Computed values

Calculations on Ag(O) Σ11 (113)/[1-10] symmetric tilt grain boundary, fcc Ag host with O at the boundary (areal solute density 1/0.70 nm⁻²) with DFT (r2SCAN) (remark: not checked against measurements) yield a segregation energy of the interstitial solute to the free surface, referenced to an interstitial site in bulk Ag, most favourable site on either fracture surface (negative favours segregation) of -0.88 eV.